When YSc5N6 in C2/m is calculated with r2SCAN meta-GGA, the total magnetic moment per atom is 0.00 μ_B/atom.
When HfPtAl in P-62m (element: Al) is calculated with r2SCAN meta-GGA, the principal EFG component Vzz at Al is 0.47 10²¹ V/m², the Al quadrupolar asymmetry parameter ηQ is 0.89, the CQ(²⁷Al) is 1.67 MHz and the highest zero-field quadrupole transition frequency of aluminum-27 is 0.45 MHz.
When FeAl5 in #140 is calculated with r2SCAN meta-GGA, the shear elastic modulus is 54 GPa and the Young modulus is 136 GPa.
When Ca3(PO4)2 in #166 is calculated with r2SCAN meta-GGA, the crystal density is 3.48 g/cm3, the energy above the convex hull of competing phases is 15 meV atom⁻¹ and the atomization energy per atom is 5.87 eV atom⁻¹. As measured, it has a density of 3.447 g/cm³ (γ (tuite), polycrystal, natural mineral, X-ray density for ideal composition, synchrotron X-ray diffraction). As measured, Ca3(PO4)2 (phase not stated) has a cohesive energy of 7278 kJ/mol, or 5.8024 eV per atom (298 K, enthalpy of atomisation at 298.15 K).